DFT results

InGaZnO4 (amorphous), Zn atom (neighbours O at 2.09, 2.11, 2.11 and 2.28 Å; H at 1.61 Å; nearest metal Zn at 2.75 Å; 1.61 Å from the defect) at interstitial H (charge -1; as H on metal; nearest metals Zn at 1.6 Å, Zn at 1.8 Å, In at 2.7 Å, In at 2.7 Å and Zn at 3.2 Å) by r2SCAN (remark: not checked against measurements; a learned potential made the glass; usually not the lowest form at this charge; includes a lasting rearrangement of the glass; without the cell's charged background, about 0.2 eV higher per unit of positive charge; with the core hole its sign may differ) -> Zn 1s binding energy shift without final-state effects, relative to the Zn average in the defect-free film 0.53 eV, Zn 1s binding energy shift in the initial-state approximation, relative to the same atom without the defect 0.26 eV